Simulation summary

ferroelectric orthorhombic hafnium dioxide, Y<sub>Hf</sub>–Y<sub>Hf</sub> pair
functional: DFT-HSE06
remark: the host may rearrange around Y_Hf–Y_Hf(+1)
(+1/0) donor level above the valence band: 0.50 eV
(+1/0) donor level below the conduction band: 5.58 eV